PBEsol predicts that a neutral native In interstitial in AlGaInSb$_{3}$ in #44 (calculated in a cell of 30 atoms) has a largest shift of a host atom of 3.022 Å.
PBE predicts that a neutral native Ti interstitial in NbTiBa$_{2}$O$_{6}$ in #123 (calculated in a cell of 30 atoms) has a largest shift of a host atom of 0.480 Å.
PBE gives a neutral native Zr interstitial in Zr$_{3}$Te$_{2}$S in #155 (calculated in a cell of 24 atoms) a largest shift of a host atom of 1.350 Å.
PBEsol predicts that neutral H in an interstitial position in ordered Si$_{0.5}$Ge$_{0.5}$ in #156 (calculated in a cell of 32 atoms) has a largest shift of a host atom of 0.437 Å.